DFT results

We ran PBE0-D3(BJ)//ωB97X-D3(BJ) on the cleavage of gaseous (LiCl)2 into the monomer anion LiCl⁻ and a neutral LiCl monomer upon electron capture (remark: not checked against measurements) and found that its thermochemical threshold at 0 K is 1.50 eV. When the gas-phase ion-pair formation e⁻ + SiI → Si⁺ + I⁻ + e⁻ is calculated with r2SCAN-D4//ωB97X-D3(BJ) (remark: not checked against measurements), the thermochemical threshold at 0 K is 8.42 eV. When the gas-phase ion-pair formation e⁻ + SnH2(py) → SnH(py)⁺ + H⁻ + e⁻ (py: pyridine) is calculated with ωB97M-V//ωB97X-D3(BJ) (remark: not checked against measurements), the thermochemical threshold at 0 K is 7.61 eV. We ran B2GP-PLYP-D3(BJ)//ωB97X-D3(BJ) on the gas-phase DI process e⁻ + Si(SiH3)Cl → 2e⁻ + SiCl⁺ + SiH3 (remark: not checked against measurements) and found that its thermochemical threshold at 0 K is 9.66 eV. We ran ωB97M-V//ωB97X-D3(BJ) on the gas-phase ion-pair formation e⁻ + S(OH)(OEt) → S(OEt)⁺ + OH⁻ + e⁻ (remark: not checked against measurements) and found that its thermochemical threshold at 0 K is 10.10 eV. When the gas-phase dissociative electron attachment e⁻ + SiI(NMe2)3 → Si(NMe2)3 + I⁻ is calculated with B2GP-PLYP-D3(BJ)//ωB97X-D3(BJ) (remark: not checked against measurements), the thermochemical threshold at 0 K is 0.69 eV. We ran PBE0-D3(BJ)//ωB97X-D3(BJ) on the gas-phase dissociative ionization e⁻ + ZnCl(dmp) → Zn(dmp) + Cl⁺ + 2 e⁻ (dmp: 3-dimethylaminopropyl) (remark: not checked against measurements) and found that its thermochemical threshold at 0 K is 17.83 eV. When the gas-phase ion-pair formation e⁻ + HfHF → HfF⁺ + H⁻ + e⁻ is calculated with CCSD(T)//ωB97X-D3(BJ) (remark: not checked against measurements), the thermochemical threshold at 0 K is 9.13 eV.